Computed values

According to RPBE, an osmium adatom on tungsten (110) (remark: the same calculation in r2SCAN+rVV10 missed its lab check on barriers) has an Ed (hopping, easiest direction) of 0.969 eV.
According to r²SCAN+rVV10, one triplet O2 molecule in a-Na2Si2O5 (at one cell's bottleneck, in a ring of 3 Na, 3 Si and 6 O atoms, centred 1.8 Å from the nearest atom of the undisturbed glass, closest contact O to Na 2.35 Å) (remark: a learned potential made the glass; bonds of the glass change; the search can miss sites where the gas takes an electron or reacts; one of the path's saddles is unconfirmed, so the barrier may be too low) has a distance covered in the barrier-crossing hop of 5.0 Å, a largest net host-atom displacement for the hop across the barrier of 0.3 Å, an ETS − E(shallower site) for that single hop at coarser settings of 0.64 eV and a migration energy Em for that individual jump from its deeper side, computed with coarser settings of 0.85 eV.
At the PBEsol level, monoclinic (P21/c) HfO2 with Ba on 6.25% of the cation sites and Ta on 12.5% of the cation sites (stress-free, one quasi-random Hf26Ta4Ba2O64 cell) (remark: not checked against measurements) shows a total energy relative to the ferroelectric orthorhombic phase (Pca21) of -65.0 meV per formula unit.
At the HSE06 ΔSCF on r²SCAN+rVV10 geometries level, a C atom (bonded to 3 H and In; 3.5 Å above the adsorbate-free surface's top heavy atom) of intact adsorbed InMe3 on hydroxylated monoclinic ZrO2(-111) surface (4.5 bridging OH/nm²) (θ = 0.75 nm⁻²) (remark: its lab check passed, but had no case like this; a bond of the surface opens) shows a C 1s core ionization energy (relative to the vacuum level of the surface with no adsorbate, calibrated using one experimental peak) of 287.91 eV.
At the r²SCAN with half a core hole level, an O atom (neighbours Zn at 1.91 Å (which has 4 O), Zn at 2.00 Å (4 O), Zn at 2.11 Å (4 O), In at 2.16 Å (6 O)) in amorphous In-Ga-Zn oxide (In:Ga:Zn = 1:1:4) (defect-free, quenched sample 5, 1 eV broadening, energy scale calibrated to ZnO's measured peak) (remark: such values missed their lab check; a learned potential made the glass) shows an O K-edge XANES onset energy at σ = 0.25 Mb of 532.26 eV, a centroid energy of the O K-edge absorption spectrum between 528 and 548 eV of 538.72 eV, an O K-edge XAS peak position (1st of 2 peaks) of 536.2 eV and an O K-edge absorption peak energy (2nd of 2 peaks) of 541.5 eV.
At the r2SCAN level, Ag on B's site in zinc-blende BP [F-43m] (remark: this charge state isn't settled) shows a Q_Bader(Ag), q = +2 of 0.11 e.
According to harmonic transition-state theory on optB88-vdW//rev-vdW-DF2, the reaction Ru(cymene)(chd)* + O* → Ru(cyclo[CH2CHCHCHCHCH])(cymene)* + OH* on Ru(10-11) (chd: 1,3-cyclohexadiene, cymene: p-cymene) (remark: the same calculation in rev-vdW-DF2 missed its lab check on barriers; an adsorbate's ring lies on the surface, and has nearly left its metal) has a log10 of the reverse rate coefficient in s⁻¹ per surface site at 300 °C, for unit coverages of the reacting species of -25.0.
At the HSE06 on r²SCAN+rVV10 geometries level, 2H-stacked MoSe2 (P63/mmc) in which osmium substitutes for 4.17% of the molybdenum atoms (impurity density 6.7×10²⁰ cm⁻³) (bulk, supercell with neutral dopants, fixed undoped r2SCAN+rVV10 lattice, Wyckoff site symmetry mm2, spin-orbit coupling omitted) (remark: not checked against measurements; another form is close in energy, and other methods may prefer it) shows a shift of the lowest split CBM level upon doping of -0.090 eV, a CB-edge spectral weight in the lowest split level of 51 %, a doping-induced energy shift of the second level from the bottom of the split CB edge manifold of 0.012 eV, a spectral weight of the second-lowest level of the split conduction band edge of 28 %, a ΔE on doping (3rd-lowest sublevel of the split CB edge) of 0.079 eV and a weight of the third-lowest level split from the CBM of 7 %.
According to r2SCAN, wurtzite GaN co-doped with Be (4.17% of cation sites) and Si (4.17% of cation sites) (fully relaxed, single Ga44Be2Si2N48 SQS) (remark: not checked against measurements) has an a-axis lattice constant of 3.160 Å and a cell parameter c of 5.146 Å.
According to LAK on r²SCAN geometries, an In atom (bonded to 6 O; to 5 O without the defect; 3.68 Å from the defect) at interstitial H (charge -1; as H on metal; nearest metals In at 1.9 Å, In at 1.9 Å, In at 2.4 Å, In at 3.1 Å and In at 3.2 Å) in amorphous In-Ga oxide (In:Ga = 3:1) (remark: such values missed their lab check, which had only other elements; a learned potential made the glass; usually not the lowest form at this charge) has a ¹¹⁵In nuclear quadrupole coupling constant (C_Q) of 130 MHz.
According to PBEsol on HSE06 geometries, a Sb–S defect pair (SbSi–SSi) in diamond cubic elemental silicon [No. 227] (charge 0, spin 1/2, about C3v symmetry, nucleus: Si with 4 Si at 2.34 to 2.36 Å, 5.83 Å from the atom with the most spin, mean of 3 alike) (remark: the cell is far too small for this state) has a net spin within the atom's Voronoi cell of 0.005 electrons.
According to LAK on r²SCAN geometries, an O atom (bonded to 1 In, 1 Ga and 1 Zn; to 1 In, 1 Ga and 2 Zn without the defect; 3.36 Å from the defect) at interstitial H (charge -1; as H on metal; nearest metals Zn at 1.6 Å, Ga at 1.8 Å, Zn at 2.9 Å, Ga at 3.0 Å and Ga at 3.3 Å) in amorphous In-Ga-Zn-O (In:Ga:Zn = 1:1:2) (remark: such values missed their lab check; a learned potential made the glass; usually not the lowest form at this charge; includes a lasting rearrangement of the glass) has a ¹⁷O quadrupolar coupling constant C_Q of 3.83 MHz.
At the PBEsol on HSE06 geometries level, N on O's site next to N on O's site in HfZrO4 [Pc] (polar orthorhombic phase, Hf and Zr in alternate (001) planes, charge +3, spin 1/2, on the O site with 2 Hf and 1 Zr at a mean 2.11 Å and the O site with 2 Hf and 2 Zr at a mean 2.19 Å, about C1 symmetry, nucleus: N with 1 N at 1.17 Å, 2 Hf at 2.26 to 2.70 Å and 1 Zr at 2.42 Å, part of the defect and with the most spin) shows an isotropic part of the nitrogen-14 hyperfine tensor of 3.33 MHz, a dipolar hyperfine coupling T of ¹⁴N (A∥ = A_iso + 2T) of 21.4 MHz, a ¹⁴N quadrupole coupling constant e²qQ/h of 3.22 MHz and a net spin within the atom's Voronoi cell of 0.407 electrons.
According to r2SCAN, H interstitial near the o-Hf0.5Zr0.5O2(100)/a-Al2O3 interface (0.9 Å into the orthorhombic Hf0.5Zr0.5O2 from interface 2, bonded to 1 O at charge +1, bonded to 1 Al + 1 Hf + 1 Zr at charge -1) (remark: one site in one model; shallow levels aren't counted) has a most stable charge state for EF at the valence band maximum of orthorhombic Hf0.5Zr0.5O2 of 1 e and an equilibrium defect charge state for EF at the orthorhombic Hf0.5Zr0.5O2 CBM of -1 e.
According to r2SCAN, a Ga atom (bonded to 4 O; 3.10 Å from the defect) at an O vacancy (charge +2; the missing O was bonded to 2 Ga and 1 Zn; nearest metals Ga at 2.5 Å, Zn at 2.7 Å, Ga at 2.7 Å, Ga at 2.9 Å and Ga at 3.1 Å) in amorphous In-Ga-Zn oxide (In:Ga:Zn = 1:2:1) (remark: such values missed their lab check; a learned potential made the glass) has a ⁷¹Ga C_Q of 10.2 MHz and a quadrupole asymmetry parameter η of 0.40.
According to transition-state theory on HSE06-D3(BJ)//r²SCAN+rVV10, the etch step NF3(g) → F (on 1 C) + NF2 (near the surface, with no covalent bond to it) (NF3 breaking its N-F bond) on bare diamond(100)(2×1) in the symmetric-dimer configuration (1.01 nm² slab model) (remark: not checked against measurements; r2SCAN+rVV10's magnetism here may be an artefact) has a log10 of the forward rate per vacant site (s⁻¹) from the gas at a reactant partial pressure of 1 Torr and 25 °C of -7.1, a log10 of the forward rate per vacant site (s⁻¹) from the gas at a reactant partial pressure of 1 Torr and 250 °C of -2.9, a log10 of the forward rate per vacant site (s⁻¹) from the gas at a reactant partial pressure of 1 Torr and 600 °C of -0.5 and a log₁₀ of the surface reaction rate constant k (s⁻¹) from the adsorbed state at 25 °C of 1.9.
At the HSE06-D3(BJ)//r²SCAN+rVV10 level, the reaction Si2H6(g) + Cl* → SiH3* + SiH3Cl(g) (exchange with a surface group; the two bonds swap partners) at a surface Ge atom on Cl/Ge(110) (lateral cell area of 1.36 nm²) (remark: not checked against measurements; includes the strain of a crowded layer) shows an adsorption energy before reaction (negative if bound) of -0.29 eV and a reaction energy ΔE, separated reactants → separated products of -0.80 eV.
At the r2SCAN level, Pca2₁ ZrO2 with 6.25% La on cation sites, compensated by vacancies on 1.56% of O sites (in-plane lattice fixed to the polar phase's (111) plane at 0% biaxial strain, most stable orientation of this phase, one Zr30La2O63 special quasirandom structure) (remark: not checked against measurements) shows an energy relative to the polar orthorhombic Pca2_1 film of 0.0 meV per formula unit.
According to CCSD(T)//ωB97X-D3(BJ), the gas-phase dissociative ionization e⁻ + GaMe(NHtBu) → Ga(NHtBu)⁺ + CH3 + 2 e⁻ (remark: not checked against measurements) has a 0 K thermochemical threshold energy of 8.88 eV.
At the r²SCAN+rVV10//rev-vdW-DF2 level, the reaction Hf(MeCp)(NH3)* → Hf(MeCp)(NH2)* + H* on Hf/N-terminated HfN(100) (remark: this method puts whole depositions too far uphill) shows a ΔEr (each adsorbed species calculated separately) of -2.26 eV.
At the r²SCAN+rVV10 level, perovskite CaTiO3 with 4 Ba for Ca and 4 Hf for Ti in 8 formula units (one quasi-random cell, stress-free, space group P1) (remark: not checked against measurements) shows a mean Ca–X distance (X = bonded atom) of 2.540 Å, a minimum Ca bond distance d_min of 2.361 Å, an effective coordination number (ECoN) of Ca of 7.6, a maximum Ca displacement from the ideal position of 0.57 Å, a mean Ba–X distance (X = bonded atom) of 2.810 Å and a minimum Ba bond distance d_min of 2.622 Å.
According to r²SCAN-D4//ωB97X-D3(BJ), the reactant adduct in the vapor-phase protolysis step Ta(CH3)3Cl2 + PH3 → Ta(CH3)2(PH2)Cl2 + CH4 (in the singlet electronic state) (remark: not checked against measurements) has a 298 K enthalpy referenced to the isolated reactants of 1.4 kJ/mol.
According to r2SCAN, crystalline SiGe (F-43m) containing 6.25 Zn_Si impurities per hundred Si sites (1.5×10²¹ cm⁻³) (periodically doped ordered alloy, neutral impurities, r2SCAN cell parameters from before doping, excluding SOC) (remark: the same calculation in HSE06 missed its lab check) has an optical effective mass m*_opt (undoped host, rigid bands, same hole concentration) of 0.390 m_e and an unscreened Drude plasma frequency of the pure host with equivalent rigid-band hole doping of 3.22 eV.
At the HISS level, indium on the aluminum site near the interface of a-Al2O3 on a-InGa3Zn2O8 (interface 2, depth 4.8 Å into a-Al2O3, 5 oxygen neighbors) (remark: one site in one model; shallow levels aren't counted) shows a stable charge state q for any EF in the a-InGa3Zn2O8 gap of 0.00 e.